Calculated properties

With r²SCAN, we obtain for As substituting for Si at the coincidence interface of tetragonal MoSi2(110) with O-terminated α-quartz SiO2(0001) (most stable site, one solute atom per 1.59 nm², matched at 9:7 surface cells, rotated by 19°, SiO2 strained by 4.4% and 4%) (remark: an idealized interface, with no sites tried inside the SiO2; the partner has distorted) a shortest As-Mo distance from the solute of 2.52 Å, a shortest As-Si distance from the solute of 2.66 Å, a shortest As-O distance from the solute of 3.20 Å, a Bader charge of the As solute of -0.61 e and a Voronoi volume of the As solute of 19.8 Å³.